Task: estimate the MACE-MPA-0 (machine-learned potential) result for ordered Cd<sub>0.125</sub>Hg<sub>0.125</sub>Zn<sub>0.75</sub>Te<sub>0.875</sub>Se<sub>0.125</sub> in Cm.
Answer: shear modulus (Hill average) 18.47 GPa, Young's modulus (Hill average) 48.55 GPa, highest zone-centre vibration of the computed cell 193.5 cm⁻¹, energy of mixing from CdHgZn6Te8 and CdHgZn6Se8 in the Cm structure 9.212 meV/atom, Poisson's ratio (Hill average) 0.314 and longitudinal speed of sound in a polycrystal 3.469 km/s

Q: What does PET-MAD-S 1.6 (machine-learned potential) give for ordered Hg<sub>0.5</sub>Zn<sub>0.5</sub>S<sub>0.5</sub>Se<sub>0.5</sub> in P222<sub>1</sub>?
A: The shear modulus (Hill average) is 20.94 GPa, the Young's modulus (Hill average) is 56.11 GPa and the Poisson's ratio (Hill average) is 0.340.

Q: What does MACE-MPA-0 (machine-learned potential) give for PdAg4Zn5 in P4/mmm?
A: The shear modulus (Hill average) is 20.64 GPa, the Young's modulus (Hill average) is 57.50 GPa, the elastic constant C11 is 95.56 GPa, the elastic constant C12 is 84.92 GPa, the elastic constant C13 is 87.21 GPa and the elastic constant C33 is 94.60 GPa.

Task: estimate the PET-OMat-S (machine-learned potential) result for Sr2Ni6Sn in C2/m.
Answer: shear modulus (Hill average) 26.61 GPa, Young's modulus (Hill average) 71.66 GPa, highest zone-centre vibration of the computed cell 235.3 cm⁻¹, Poisson's ratio (Hill average) 0.346, longitudinal speed of sound in a polycrystal 4.032 km/s and transverse speed of sound in a polycrystal 1.955 km/s

Q: What does PET-OMat-S (machine-learned potential) give for La<sub>8</sub>P<sub>4</sub>S<sub>3</sub> in C2/m?
A: The shear modulus (Hill average) is 34.94 GPa, the Young's modulus (Hill average) is 88.60 GPa, the Poisson's ratio (Hill average) is 0.268, the longitudinal speed of sound in a polycrystal is 4.585 km/s, the transverse speed of sound in a polycrystal is 2.582 km/s and the elastic Debye temperature is 281.2 K.

Task: estimate the DFT-PBEsol result for Ba<sub>2</sub>H<sub>2</sub>BrCl<sub>3</sub> in Pm.
Answer: shear modulus (Hill average) 11.55 GPa, Young's modulus (Hill average) 30.96 GPa, highest zone-centre vibration of the computed cell 4119 cm⁻¹, energy of mixing from BaHBr2 and BaHCl2 in the P2/m structure 7.181 meV/atom, Poisson's ratio (Hill average) 0.340 and longitudinal speed of sound in a polycrystal 3.507 km/s

Task: estimate the PET-OMat-S (machine-learned potential) result for KHSe<sub>3</sub> in P-1 (remark: doubtful: it relaxed to a cell whose proportions differ from the given one's by over 8%).
Answer: shear modulus (Hill average) 3.18 GPa, Young's modulus (Hill average) 8.09 GPa, Poisson's ratio (Hill average) 0.272, longitudinal speed of sound in a polycrystal 1.835 km/s, transverse speed of sound in a polycrystal 1.026 km/s and elastic Debye temperature 108.9 K

Q: What does MEAM (force field) give for Pt<sub>4</sub>Mo in I4/m?
A: The shear modulus (Hill average) is 66.59 GPa, the Young's modulus (Hill average) is 184.6 GPa, the elastic constant C11 is 362.6 GPa, the elastic constant C12 is 233.8 GPa, the elastic constant C13 is 230.4 GPa and the elastic constant C33 is 327.1 GPa.